| Crystal | Space group | Case | Method | Remark | Result |
|---|---|---|---|---|---|
| wurtzite GaN | P63mc | O on N's site next to a vacancy of Ga, net spin 2 μB at charge 0 and 1 μB at charge -1 | HSE06 hybrid DFT | the spin is unsure; the carrier moves to other atoms on the way, and a lower barrier may exist; the carrier changes its orbital on the way; such barriers missed their lab check, and real ones can be far lower | Marcus barrier for valence-band hole capture by the -1 charge state 0.38 eV |
| alpha-aluminium oxide | - | (V_O + Ge_Al) complex, net magnetization 0 μB (q = -1), 1 μB (q = -2) | r2SCAN meta-GGA | a lower electronic state was found; other motions may carry the capture; the carrier changes its orbital on the way; one vibration describes it poorly; such barriers missed their lab check, and real ones can be far lower | Marcus barrier for valence-band hole capture by the -2 charge state 2.12 eV |